Calculated properties

Calculations on antifluorite disodium oxide (ion: Na, by: vacancy, directions: 3) with r²SCAN (on a learned potential's structures, which DFT didn't relax again where its forces were small, with any size correction from that potential's own relaxations) yield a migration barrier for Na by vacancies in all three directions of 0.24 eV.
With r²SCAN+rVV10, we obtain for Zn(OH)2·H2O (P21/m) a volume of 8.4 Å³/atom.